First-principles data

1. tetragonal cesium tin bromide in P4/mbm, tin-119 Mössbauer spectra: r2SCAN+rVV10 chemical isomer shift of tin relative to SnO2 or CaSnO3 4.04 mm/s, QS(Sn) -0.01 mm/s, electric field gradient (EFG) V_zz at tin nuclei 0.153 ×10²¹ V/m², η of the EFG at Sn 0.00
2. monoclinic LiScPu2S4 in P2/m: r2SCAN plasma frequency 0.73 eV, Fermi velocity v_F (rms) 1.17 ×10⁵ m/s, resistivity–mean free path product (ρλ) 127 ×10⁻¹⁶ Ω m², lowest Drude plasma frequency 0.36 eV, ω_p,max 0.98 eV, ρ × λ (best axis) 73.0 ×10⁻¹⁶ Ω m²
3. orthorhombic CsRbPdF4 in Pmmm: r2SCAN shifted to the HSE06 gap threshold energy for direct absorption of 1 per micrometer 6.72 eV, computed absorption onset relative to the band gap 2.74 eV, threshold energy for direct absorption of 10 per micrometer 6.89 eV, coefficient of direct absorption for 589 nm light 0.00 per μm, theoretical maximum power conversion efficiency of a 0.5 μm thick solar cell from direct absorption 0.0 %
4. cubic calcium hexafluoroplumbate in Fm-3m: r2SCAN electric field gradient (EFG) V_zz at calcium nuclei 0.00 ×10²¹ V/m², electric field gradient (EFG) V_zz at lead nuclei 0.00 ×10²¹ V/m², electric field gradient (EFG) V_zz at fluorine nuclei 14.3 ×10²¹ V/m², η of the EFG at F 0.00